Calculated properties

Ga2PdLaSi in Imm2, No. 44 | r²SCAN | formation energy: -0.78 eV/atom
Ru2MgGe2 in I4/mmm, No. 139, substitutional Mn on the Ru site (Mn_Ru), 1 in 10 | HSE06 (remark: doubtful: it includes the strain energy of another functional's geometry) | substitution energy: 1.01 eV
CoRuMg2Sb2 in C2/c, No. 15 | PBEsol | density of states within about 0.4 eV of the Fermi level: 0.587 states/eV per atom | spin polarisation near the Fermi level: -0.50 % | largest spin moment on one atom: 0.479 μB
AuCuAg4N2Te8 in P-4, No. 81 | HSE06 | volume: 26.2 Å³/atom
SnPb2S2Te(11-20) in P-3m1, No. 164, 6.4 Å film | LAK (remark: doubtful: it includes the strain energy of another functional's geometry) | surface energy: 0.44 J/m2
Fe4YAs2(100) in P42/mnm, No. 136, 3.6 Å film | r²SCAN | magnetic moment: 1.57 μB/atom
CdBa2(110) in I4/mmm, No. 139, 14.8 Å film | r²SCAN+SOC | work function: 2.48 eV
Ti5NbC6 in P2/m, No. 10, substitutional N on the C site (N_C) (site 2 of 4), 1 in 24 | PBEsol | substitution energy: -2.16 eV